Calculated properties

Within DFT-PBEsol, ZrCoCu2 (100) (#139) (3.6 Å thick film) is found to have a DOS near EF (about ±0.2 eV) of 1.011 states/eV per atom.

Within hybrid DFT (HSE06), Mg2B (100) (#12) (10.8 Å thick film) is found to have a DOS near EF (about ±0.2 eV) of 0.234 states/eV per atom.

Within DFT-PBEsol, Pt3Te2 (10-11) (#155) (14.1 Å thick film) is found to have a DOS near EF (about ±0.2 eV) of 0.411 states/eV per atom.

Ba2Mg2ScBi4 (#12) was studied in DFT (r2SCAN), where its DOS near EF (about ±0.2 eV) equals 0.220 states/eV per atom.

A (10-10)-oriented slab of chromium monogermanide (thickness ≈ 12 Å) was studied in DFT-PBEsol, where its DOS near EF (about ±0.2 eV) equals 0.975 states/eV per atom.

HfTi3C2N2 (R3m) was studied in TM, where its DOS near EF (about ±0.2 eV) equals 0.326 states/eV per atom.

A (100) film of BaAu2InSn (about 9 Å thick, with Ag for the outermost Au) was studied in DFT-PBEsol (remark: doubtful), where its DOS near EF (about ±0.2 eV) equals 0.461 states/eV per atom.

Within vdW-DF2, tungsten diarsenide (010) (#36) (11.7 Å thick film) is found to have a DOS near EF (about ±0.2 eV) of 0.438 states/eV per atom.

Within optB88-vdW, ordered Zr0.75Ti0.25N (100) (#139) (4.5 Å thick film) (remark: doubtful) is found to have a DOS near EF (about ±0.2 eV) of 0.479 states/eV per atom.

TiNbMo5 (#42) was studied in hybrid DFT (HSE06), where its DOS near EF (about ±0.2 eV) equals 0.644 states/eV per atom.

Within hybrid DFT (HSE06), MgGa3 (111) (#221) (4.8 Å thick film) (remark: doubtful: the k-mesh, or the interpolation on it, may be too coarse) is found to have a DOS near EF (about ±0.2 eV) of 0.372 states/eV per atom.

Within DFT-PBEsol, AuZn5 (10-10) (#189) (4.1 Å thick film) is found to have a DOS near EF (about ±0.2 eV) of 0.389 states/eV per atom.

TiRhP (10-10) (#189) (10.8 Å thick film) was studied in hybrid DFT (HSE06), where its DOS near EF (about ±0.2 eV) equals 0.459 states/eV per atom.

The (10-10) surface of Nb4V2Mo3 (P-3m1) (3.9 Å film) was studied in DFT (r2SCAN), where its DOS near EF (about ±0.2 eV) equals 1.411 states/eV per atom.

Within DFT (r2SCAN), alpha-aluminum (001) (12.0 Å thick film) is found to have a DOS near EF (about ±0.2 eV) of 0.394 states/eV per atom.

A (100)-oriented slab of NbPt3 (roughly 9 Å in thickness, outermost Pt sites occupied by Au) was studied in DFT (r2SCAN), where its DOS near EF (about ±0.2 eV) equals 0.546 states/eV per atom.

Within DFT (LDA), a (001)-oriented surface of monteponite (cadmium oxide) (11.8 Å thick film) is found to have a DOS near EF (about ±0.2 eV) of 0.201 states/eV per atom.

Within DFT-PBEsol, Ca4Zn2Al (10-11) (#166) (8.7 Å thick film) is found to have a DOS near EF (about ±0.2 eV) of 0.775 states/eV per atom.

Within DFT-PBEsol, a (10-10)-oriented slab of ScZr2Zn6 (~13 Å slab cut parallel to {11-20} of the hexagonal parent structure, with In occupying the outermost Zn sites) is found to have a DOS near EF (about ±0.2 eV) of 0.819 states/eV per atom.

Within DFT (r2SCAN), TiMn2Ga3 (#65) is found to have a DOS near EF (about ±0.2 eV) of 0.509 states/eV per atom, a spin polarization P close to the Fermi level of -22.62 % and a maximum spin magnetic moment on a single atom of 3.497 μB.

HfZr2N (010) (#71) (4.4 Å thick film) was studied in r²SCAN+SOC, where its DOS near EF (about ±0.2 eV) equals 0.590 states/eV per atom.

The (10-11) surface of La2Pd6Sn (P-3m1) (7.7 Å film) was studied in r²SCAN+D3(BJ)-ATM, where its DOS near EF (about ±0.2 eV) equals 0.436 states/eV per atom.

Within r²SCAN+rVV10, Ni2SnSb (11-20) (#187) (3.9 Å thick film) (remark: doubtful) is found to have a DOS near EF (about ±0.2 eV) of 0.440 states/eV per atom.

Within DFT (r2SCAN), BaAuZn2Si (I4mm) is found to have a DOS near EF (about ±0.2 eV) of 0.355 states/eV per atom.